| Compound | Symmetry | Case | Functional | Remark | Result |
|---|---|---|---|---|---|
| monoclinic HfO2 | P21/c | Pd on Hf's site, net spin 1 μB at charge -1 and 0 μB at charge -2, in a metastable form at charge -1 | hybrid DFT (HSE06) | the carrier changes its orbital on the way; from an extrapolated curve; such barriers missed their lab check, and real ones can be far lower | classical barrier to electron trapping by the defect in charge state -1, from configuration-coordinate curves 0.63 eV |
| amorphous InGaZnO4 (cooled at 3 K/ps) | - | Zn atom (with a share of the trapped electrons; neighbours O at 2.01, 2.02 and 2.04 Å; nearest metal In at 2.65 Å; 1.52 Å from the defect) at an O vacancy (charge 0; the missing O was bonded to 2 In, 1 Ga and 1 Zn; nearest metals Zn at 1.5 Å, In at 1.9 Å, Ga at 2.1 Å, In at 3.0 Å and Ga at 3.6 Å) | DFT (r2SCAN) | such values missed their lab check; a learned potential made the glass; includes a lasting rearrangement of the glass | ⁶⁷Zn quadrupolar coupling constant C_Q 20.9 MHz; EFG asymmetry parameter η 0.34 |
| atomic Br adsorbed on Ru(0001), with a quarter layer of O in hcp hollows (2×2) | - | at an adsorbate coverage of 0.99 per square nanometre | r2SCAN+rVV10 | - | adsorbate net charge from Bader analysis -0.31 e; ΔWF on adsorption -0.18 eV; adsorbate spin magnetic moment from Hirshfeld partitioning (absolute value) 0.00 Bohr magnetons |
| single Ni atom on suspended 1H-MoS2 monolayer with a 21.8° 5-7 tilt grain boundary having S-S bonds | - | - | RPBE on r2SCAN+rVV10 geometries | not checked against measurements; a trap on the path costs more to leave; leaving the opening costs more | energy barrier for passing through the monolayer from the landing site 0.48 eV |
| H2 adsorbed on F-precovered Mo(110) with 7.1 F atoms per nm² | - | lateral cell area: 1.12 nm² | rev-vdW-DF2 | this method missed its lab check on clean surfaces; the layer rearranges into a higher form than its reference, and a lower one may exist | adsorption energy (negative values indicate binding) -0.10 eV |
| α-cristobalite SiO2(101) with 2.4 OSiMe3 and 2.4 OH per nm² | - | recoil ejection of CH3 from the surface, single trajectory, recoil energy 5.055 eV, whole CH3 group kicked along the outward surface normal, 1 C–Si bond to the surface, group's C atom 1.00 Å below the topmost atom, 1.63 nm² cell, 0 K | r2SCAN molecular dynamics | - | backward pull on the CH3 unit 108.26 fs into the trajectory 0.01 eV/Å |
| amorphous In-Ga-Zn oxide (In:Ga:Zn = 1:3:2) | - | H atom (neighbours Ga at 1.56 Å (which has 3 O), Ga at 1.95 Å (3 O); nearest O at 2.52 and 2.66 Å) at an O vacancy holding one H (charge 0; as H on metal; the missing O was bonded to 2 Ga and 1 Zn; nearest metals Ga at 1.7 Å, Zn at 1.9 Å, Ga at 1.9 Å, Ga at 2.9 Å and Zn at 3.5 Å) | LAK on r2SCAN geometries | not checked against measurements; a learned potential made the glass; this form is never the stable one in HSE06 | ¹H a_iso 99 MHz; smallest-magnitude principal value of the ¹H hyperfine tensor 90.0 MHz; principal hyperfine parameter Aii of ¹H (second largest in magnitude) 93.0 MHz; largest-magnitude eigenvalue of the ¹H hyperfine matrix 113 MHz |
| β-Si3N4 | P63/m | interstitial N, net spin 1 μB at charge 0 and 0 μB at charge -1, in a metastable form at charge 0 | hybrid DFT (HSE06) | such energies were too low in their lab check | vertical emission energy for radiative electron capture at charge state 0 2.27 eV; optical ionization energy (vertical) for electron detrapping from charge -1 5.42 eV; Eem for hole capture at q = -1 (vertical, if radiative) 0.35 eV; vertical optical ionization energy, hole to the valence band, initial charge state 0 3.50 eV |